Calculations on ZnBiTe (Pmn2$_1$) with PBEsol yield an incompressibility of 50 GPa. Calculations on LiHg$_2$BSe$_4$ (I$\bar{4}$) ((001)-plane biaxial strain: -3%) with PBE0 (remark: without LO-TO splitting) yield a highest phonon wavenumber at q = 0 (without LO–TO splitting) of 608 1/cm.